First-principles data

Cu (copper) (No. 225), pair of substitutional manganese (replacing copper) and interstitial carbon atoms, 108-site supercell, pair separation 3.08 Å, 3 common host neighbors, C coordinated by 6 Cu by DFT (r2SCAN) -> relaxation volume difference ΔΩ$_{rel}$ (pair minus sum of isolated defects) -0.1 Å3, maximum displacement d$_{max}$ of the host atoms 0.15 Å, partial charge on manganese from Bader analysis 0.74 e, d$_{min}$(Mn-Cu) 2.55 Å, displacement of Mn from the ideal lattice site 0.02 Å, partial charge on carbon from Bader analysis -0.94 e
Al (aluminum) (No. 225), Cu_Al–Cu_Al defect pair, cell with 108 lattice sites, actual separation 2.89 Å, nominal site separation 2.82 Å, 4 mutual host neighbours by DFT (r2SCAN) -> relaxation volume difference ΔΩ$_{rel}$ (pair minus sum of isolated defects) 0.4 Å3, maximum displacement d$_{max}$ of the host atoms 0.10 Å, partial charge on copper from Bader analysis -0.83 e, d$_{min}$(Cu-Al) 2.75 Å, displacement of Cu from the ideal lattice site 0.04 Å